strontium cobalt vanadate [I41/acd]
functional: a search for hops corrected in HSE06 (with a learned potential, which alone relaxed some or all structures)
E_m (Cu_i, lowest-barrier path, HSE06): 0.758 eV

SrHf(BO3)2 [R-3]
functional: r²SCAN+rVV10
ρ: 5.32 g/cm³
E_hull (compound itself excluded from the hull): -4 meV/atom
cohesive energy per atom: 7.06 eV/atom

FeCrTeO6 (110) [P42nm]
functional: r²SCAN+rVV10
E_vac − E_CBM (semilocal DFT): 5.88 eV
semilocal ionization energy: 6.82 eV

La3Pt4Zn7 [C2/m], (112) surface
functional: r2SCAN
workfunction: 3.47 eV

dicalcium lead tetraoxide [Pbam]
functional: r²SCAN (on a learned potential's structures, which DFT didn't relax again where its forces were small, with any size correction from that potential's own relaxations)
lowest energy barrier for long-range migration of interstitial Cu: 0.843 eV

Ca13Al14 [C2/m]
functional: r2SCAN
ρ: 2.14 g/cm³
E_hull (compound itself excluded from the hull): 2 meV/atom
cohesive energy per atom: 3.16 eV/atom
DOS(E_F): 0.50 per eV per atom

Co2TaGa [Fm-3m], (110) surface, no spin
functional: r2SCAN
γ_surf: 2.02 J/m²

TaZn3 [Pm-3m]
functional: RPA on RPBE's orbitals, for r²SCAN's lowest face
surface energy in the random phase approximation: 2.25 J/m²

Mn2Fe3Ga3 [C2/m]
functional: r2SCAN
remark: 57% if the elements aren't told apart
Wulff area fraction of the main facet family: 31 %

Pd2Te (111) [Cmc21]
functional: r2SCAN
remark: perhaps lowered by a distortion
γ_surf: 0.49 J/m²

Cd8Zn3RuTe12 [P1]
functional: r2SCAN
total magnetic moment per atom: 0.00 Bohr magnetons per atom

Mn2RhTe6 [P-31m]
functional: r²SCAN+rVV10
interlayer sliding barrier: 5.15 meV/Å^2
energy barrier for interlayer sliding at the more resistant gap if two exist: 5.15 meV/Å^2

HfAl4C4 [P-3m1]
functional: r2SCAN
calculated band-gap energy: 0.00 eV

Cs2HgGeTe4 [I-42m]
functional: HSEsol
total magnetic moment per atom: 0.00 Bohr magnetons per atom

Pd8Ag [I4/mmm]
functional: r2SCAN
remark: the magnetic order is undecided
total magnetic moment per atom: 0.21 Bohr magnetons per atom

MoCrC [P21/c], NSP calculation
functional: r2SCAN
shear modulus: 140 GPa
Young's modulus of elasticity: 363 GPa

Ti5Bi [Cmmm]
functional: r²SCAN+rVV10
total magnetic moment per atom: 0.00 Bohr magnetons per atom

rock-salt chromium(III) nitride (211) [Fm-3m]
functional: r2SCAN
remark: may be polar
γ_surf: 3.11 J/m²

Pt2Sc2O7 [Fd-3m]
functional: HSE06
calculated E_g^dir: 4.06 eV

MgZr2S4 [Cmmm]
functional: r2SCAN
formation energy from the elements: -1.70 eV/atom

Sr2ZnMoO6 [P21/c], (100) surface
functional: r²SCAN+rVV10
semilocal ionization energy: 6.47 eV
E_vac − E_CBM (semilocal DFT): 3.98 eV

La2Pd4Zn5 [Fmmm]
functional: r2SCAN
γ (most stable face and termination): 0.95 J/m²
work function of the most stable termination of the lowest-energy surface: 2.54 eV

NaBi5Nb4O18 (010) [Cm]
functional: r²SCAN+rVV10
remark: from the mean of two faces 2.1 eV apart
E_vac − E_CBM (semilocal DFT): 2.97 eV
semilocal ionization energy: 6.08 eV

coloradoite (mercury(II) telluride)
functional: HSE06+D3
formation energy from the elements: -0.20 eV/atom
observed: formation enthalpy -0.165 eV/atom (298 K)